Simulation summary

1. β-cristobalite SiO2 [I-42d]: LDA energy of formation -3.14 eV per atom [measured: SiO2 (quartz, P3121): formation enthalpy = -914.4 kJ/mol (298 K)]
2. Bi₃Mg₆Sb [Cm]: PET-OMAD-S (machine-learned potential) energy of formation -0.27 eV per atom